[r2SCAN] Hf₃Pt₂PdZnIn₂ in Amm2, (010) facet, 6.4 Å thick layer: mean distance to the nearest neighbour = 2.676 Å, distance between the film's outermost nuclei = 4.482 Å, shortest distance between two atoms = 2.586 Å
[r2SCAN] ordered Cs₂Cd₀.₅Zn₀.₅Pb in C2/m: lattice constant a = 8.595 Å, lattice constant b = 12.17 Å, lattice constant c = 7.149 Å
[SCAN] ordered YAs₀.₅P₀.₂₅Sb₀.₂₅ in Cmmm: calculated band gap = 0.00 eV
[PBEsol] Pd₃Se₂ in Cmcm: density of states within about 0.2 eV of the Fermi level = 0.604 states/eV per atom, shear modulus (Hill average) = 34.40 GPa, Young's modulus (Hill average) = 95.52 GPa, Poisson's ratio (Hill average) = 0.388, longitudinal speed of sound in a polycrystal = 4.454 km/s, transverse speed of sound in a polycrystal = 1.903 km/s